Computed values

- Li5NBr2(0 1 0) surface (Immm, no. 71), 6.0 Å film: DFT (r2SCAN) electron affinity (EA) 1.9 eV
- VNbCSn (P-6m2, no. 187), neutral vanadium vacancy (Vac(V)), 32-atom cell, from the pure elements: DFT (PBEsol) defect formation energy 2.6 eV
- Ba2SeTe (Pmmn), Cl substituting for Se, 1 in 8: r²SCAN+SOC (remark: doubtful: it includes the strain energy of another functional's geometry) energy of substitution 0.2 eV
- Ca6AgGa5(0 1 0) surface (Cmmm, no. 65), 7.7 Å film: PET-OMat-S (machine-learned potential) γ_surf 0.6 J/m^2
- CdI3 (C2): DFT (r2SCAN) a 13.12 Å, lattice constant b 6.917 Å, c lattice constant 9.401 Å
- HfTa2NbC4 (Pmm2, no. 25): DFT (PBEsol) mean density of states in a window of roughly ±0.4 eV centred on EF 0.315 states/eV per atom
- ScNb2Rh9 (P4/mmm, no. 123), substitutional Pt impurity at the Rh site (PtRh) (site 4 of 4), 5.56% Pt: hybrid DFT (HSE06) mean density of states in a window of roughly ±0.4 eV centred on EF 0.483 states/eV per atom
- CdFe2O4 (I41/amd), neutral Fe vacancy, 28-atom cell: TPSS (remark: doubtful: the run may have ended in a false, metastable or unconverged electronic or spin state) net spin magnetization integrated over the cell 4 μ_B, largest local magnetic moment (spin contribution) 3.860 μ_B
- Nb4AlC3 MAX phase: r²SCAN+SOC mean density of states in a window of roughly ±0.4 eV centred on EF 0.307 states/eV per atom
- LaCu2F6(1 1 0) surface (C2/m, no. 12), 11.1 Å film: HISS calculated band gap 0.0 eV
- silver aluminum selenide (AgAlSe2) (R-3m, no. 166), (10-10)-oriented surface, 6.4 Å film: hybrid DFT (HSE06) (remark: doubtful: it includes the strain energy of another functional's geometry) γ_surf 0.2 J/m^2
- karrooite (magnesium dititanate), substitutional Ca impurity at the Ti site (CaTi), 1 in 12: DFT (r2SCAN) a 3.762 Å, lattice constant b 9.811 Å, c lattice constant 10.13 Å, mean dopant–neighbour distance over the 6 closest atoms 2.266 Å, relative change in volume per atom 2.924 %
- Mg5BeNiO8 (Immm, no. 71): HSE12 orientationally averaged effective hole mass (harmonic average) 1.347 m_e, VRH shear modulus G 106.3 GPa, VRH-averaged elastic modulus E 262.5 GPa, maximum zone-centre phonon frequency ω_max of the modelled cell 662.6 1/cm, ν (Hill average) 0.235, speed of sound (longitudinal, polycrystalline) 8.885 km/s
- Fe3CoPt4Ni6 (Pm, no. 6): hybrid DFT (HSE06) net magnetization 1.3 μ_B/atom
- MoSi3C4 (P1), neutral C vacancy (site 2 of 4), 32-atom cell: AM05 (remark: doubtful: the cells may differ in a second way, such as a distortion that only some of them made, so their differences needn't come from the stated change) mean density of states in a window of roughly ±0.4 eV centred on EF 0.291 states/eV per atom
- BaCuPS4 (I-4), (100) surface, 10.1 Å film: hybrid DFT (HSE06) electron affinity (EA) 2.4 eV